First-principles data

formula, symmetry, system, theory, remark, result
Si-N hydrolysis step in acidic wet etching of SiCN (modeled by the SiF3-N(CH3)SiH3 cluster) with aqueous H3O⁺, -, "3 further explicit waters, etchant at 1 mol/L, an alternative to the lowest path found, associative path", ωB97M-V/C-PCM//B3LYP-D4, "this method missed its lab check; rough, as a constrained structure stands in for a saddle; ωB97M-V's Si-N barriers are far below those from measured etch rates", "overall free-energy barrier ΔG‡ (25 °C, largest climb from the reactants or any earlier minimum) 75.5 kJ mol⁻¹"
TaB2, P6/mmm, Rh on Ta's site, RPBE on r2SCAN geometries, not checked against measurements, solution energy of Rh relative to bulk Rh and bulk Ta 1.59 eV
SiHCl3* → SiHCl2* + Cl* on Si-terminated C54-TiSi2(111) with 5.9 I/nm² preadsorbed, -, 1.36 nm² cell, r2SCAN+rVV10//rev-vdW-DF2, "the same calculation in rev-vdW-DF2 missed its lab check on clean surfaces' barriers; the surface itself rearranges; an adsorbed state may be short-lived; the layer has a lower arrangement that the search missed; only an estimate, as no saddle converged", activation barrier for the back reaction starting from separately adsorbed products 1.54 eV
the reaction 3/2 [RhCl(CO)2]2(g) + 8 SiH2I2(g) → Rh3Si4(s) + 4 SiI4(g) + 6 CO(g) + 13/2 H2(g) + 3 HCl(g), -, -, optB88-vdW//rev-vdW-DF2, "this method missed its lab check, putting depositions too far uphill", "electronic energy change of the reaction, ΔE 0.02 eV; free energy change of the reaction at 200 °C, 1 bar of each gas -5.76 eV; free energy change of the reaction at 300 °C, 1 bar of each gas -6.85 eV; free energy change of the reaction at 400 °C, 1 bar of each gas -7.93 eV"
single Ni interstitial in silicon-rich amorphous SiN:H with 13% H content, -, "charge 0, mean over cells", DD-PBE0 on r2SCAN geometries, not checked against measurements; the glass is a bond-switching model, E_m for migration 10 Å away from the lowest-energy site 1.91 eV
CuCl (110) surface, -, "ligand transfer Cl* + Sn(acac)2 → acac* + SnCl(acac), which hands acac to a top Cu atom (originally bonded to 3 Cl), 1.60 nm² cell", HSE06-D3(BJ)//r2SCAN+rVV10, "r2SCAN+rVV10 missed its lab check on barriers; a higher saddle may lie on the way; a lower path may exist; the product has a lower form; the saddle may be that of another motion; the whole slab distorted, so it may not be the real surface", overall barrier including desorption (largest rise from any state to a later one) 2.58 eV
"hydroxylated (101) surface of α-cristobalite SiO2, 4.9 OH nm⁻², all single silanols", -, "reaction O-Co(iPr-amd)* + N2H4 → O-Co(NHNH2)* + HiPr-amd (co-reactant's ligand exchange; following O-H* + Co(iPr-amd)2 → O-Co(iPr-amd)* + HiPr-amd; the grafted Co is bonded to one O and one OH of the surface; iPr-amd = N,N'-diisopropylacetamidinato), 1.63 nm² cell", RPBE//r2SCAN+rVV10, r2SCAN+rVV10 missed its lab check on barriers; the reference surface isn't in its lowest form; the reference surface relaxed to a lower form, "forward reaction barrier from the adsorbed state 0.25 eV; transition-state energy relative to the separated reactants -0.27 eV; E_b,rev referenced to the adsorbed products 0.21 eV; overall energy barrier including desorption (largest rise from any state to a later one) 0.26 eV"
"cleavage of the Si-C bond in SiF3-CH2F by aqueous OH⁻, a cluster model for as-deposited and plasma-treated low-k dielectrics", -, "3 further explicit waters, etchant at 1 mol/L, associative path", ωB97M-V/C-PCM//B3LYP-D4, this method missed its lab check, "Gibbs free energy of the reactant complex relative to the separated reactants at 25 °C 34.4 kJ mol⁻¹; Gibbs free energy change for forming the intermediate adduct from the separated reactants at 25 °C -83.9 kJ mol⁻¹; ΔG(TS2) relative to separated reactants at 25 °C, Si–O forms, Si–C breaks and H transfers 44.6 kJ mol⁻¹; Gibbs free energy change from the separated reactants to the product complex at 25 °C -192.2 kJ mol⁻¹"
Hf/N-terminated HfN(100) with adsorbed CH3OH, -, -, rev-vdW-DF2, this method missed its lab check on binding energies, harmonic free energy of adsorption at 10 Pa and 200 °C 0.29 eV; harmonic free energy of adsorption at 10 Pa and 300 °C 0.52 eV; harmonic free energy of adsorption at 10 Pa and 400 °C 0.75 eV
V-doped 2H-MoTe2 (P63/mmc) with 2% of Mo sites substituted (2.6×10²⁰ cm⁻³), -, "bulk layered crystal, periodic array of neutral dopants, at the undoped r2SCAN+rVV10 lattice, site symmetry -6m2", r2SCAN+rVV10, not checked against measurements; the moment in the relaxation may come from a coarse k-mesh, total spin moment per impurity 0.57 μ_B
tetragonal HfO4Si, I41/amd, "Ti_{Hf} center, charge -2, spin 1, about Cs symmetry, nucleus: Hf with 8 O at 2.06 to 2.36 Å, 3.51 Å from the atom with the most spin", r2SCAN on HSE06 geometries, -, site spin magnetisation (Voronoi-cell integration) 0.007 electrons
alpha-Al2O3, -, "substitutional Bi impurity at the Al site, spin magnetic moments of 1 and 0 μB in charge states +1 and 0, respectively", r²SCAN, such energies were too low in their lab check, "E_em for electron capture at q = +1 (vertical, if radiative) 3.93 eV; vertical defect-to-conduction-band transition energy, initial charge 0 6.13 eV; vertical photoluminescence energy for hole capture at charge 0 1.02 eV; vertical photoionisation energy for hole release from charge state +1 3.22 eV"
"antipolar Pbca phase of Hf0.5Zr0.5O2 with La and P substituted on 9.38% and 9.38% of the cation sites, respectively", -, "stress-free, one quasi-random Hf13Zr13La3P3O64 cell", r2SCAN+rVV10, not checked against measurements, calculated band gap E_g (counting any defect levels) 4.0 eV
"Si(100)-(2×1), with one OH and one H on each dimer, and every OH on the same side of the row", -, "N atom (in a molecule with no bond to the surface; bonded to 2 C and Hf; one of 3 alike) of intact adsorbed HfCp(NMe2)3, coverage 0.85 per nm²", HSE06 ΔSCF on r2SCAN+rVV10 geometries, "not checked against measurements; the surface is metastable, as it has a lower form", "nitrogen 1s core-electron binding-energy shift relative to N bonded to 2 C and Hf in gaseous HfCp(NMe2)3, averaged over 3 such atoms 0.10 eV"
excess Li atom in non-crystalline HfO2, -, Fermi level at mid-gap, DD-PBE0 on r2SCAN geometries, not checked against measurements; a learned potential made the glass, most stable charge state 1 e
amorphous Ga-Zn oxide (Ga:Zn = 1:2), -, "O atom (neighbours Ga at 1.81 Å (which has 4 O), Zn at 1.93 Å (4 O), Zn at 2.02 Å (5 O), Zn at 2.10 Å (5 O)), defect-free, quenched sample 3, 1 eV broadening, energy scale calibrated to ZnO's measured peak", r2SCAN with a full core hole, such values missed their lab check; a learned potential made the glass, "rising-edge energy at 0.25 Mb in the O K-edge absorption spectrum 532.14 eV; O K-edge XAS intensity-weighted average energy (IWAE, 528–548 eV) 539.02 eV; O K-edge XANES peak energy (peak 1 of 4) 534.9 eV; O K-edge absorption peak energy (2nd of 4 peaks) 537.2 eV; energy of the 3rd of 4 peaks in the O K-edge XAS spectrum 540.7 eV; O K-edge XAS peak position (4th of 4 peaks) 542.3 eV"